Simulation summary

crystal  space group  system  functional  remark  result
the gas-phase dissociative electron attachment e⁻ + LaCp2(SiH3) → LaCp(SiH3)⁻ + Cp  -  -  B2GP-PLYP-D3(BJ)//ωB97X-D3(BJ)  not checked against measurements; a ground state's spin is unsure  thermochemical reaction threshold ΔE(0 K) 3.85 eV
wurtzite aluminium nitride  #186  Ti_Al-Zr_Al, charge 0, spin 1, about Cs symmetry, nucleus: N with 3 Al at 1.88 to 1.92 Å, 1 Ti at 2.04 Å and 1 Zr at 2.70 Å, 2.04 Å from the atom with the most spin  DFT-HSE06  the ground state is unsure  nitrogen-14 hyperfine interaction tensor eigenvalue closest to zero -1.18 MHz; intermediate-magnitude principal value of the ¹⁴N hyperfine tensor -2.08 MHz; largest-magnitude principal value of the ¹⁴N hyperfine tensor -3.44 MHz; core-polarization correction to the ¹⁴N Fermi-contact hyperfine coupling -0.10 MHz